Computed values

B20 nickel monosilicide, As(Ni) defect, 1 out of 16 | PBEsol | D(E) averaged from about 0.4 eV below to about 0.4 eV above E_F: 0.336 states/eV per atom